Within r2SCAN ΔSCF on HSE06 geometries, an added Sb atom (bonded to 1 O at 2.02 Å, 1 Si at 2.56 Å and 1 Ge at 2.58 Å; 0.3 Å into the Si0.75Ge0.25 from the Si0.75Ge0.25/SiO2 interface at the channel's upper face) at a Si dangling bond (backed by one Ge, one O and one Si) with Sb in place of the Si (charge 0; 0.3 Å into the Si0.75Ge0.25 from the Si0.75Ge0.25/SiO2 interface at the channel's upper face) in a stack of HfO2/SiO2 on Si0.75Ge0.25(001) strained to Si (remark: atoms' shifts narrowly missed their lab check; one small model of the interface; the alloy is an ordered stand-in) is found to have a Sb 3d binding energy relative to gas-phase SbH₃ (solid referenced to the Si₀.₇₅Ge₀.₂₅ valence band maximum, gas to the vacuum level) of -6.96 eV.